Task: estimate the binary-encounter-Bethe (BEB) theory on G0W0 levels//ωB97X-D3(BJ) result for gaseous GaMe2(OtBu) (name: (tert-butoxo)dimethylgallium) (remark: not checked against measurements).
Answer: total electron ionization cross section at 10 eV 0.0590 Å², total electron ionization cross section at 12 eV 0.644 Å², total electron ionization cross section at 15 eV 2.76 Å², total electron ionization cross section at 20 eV 8.02 Å², total electron ionization cross section at 30 eV 15.5 Å² and total electron ionization cross section at 50 eV 21.6 Å²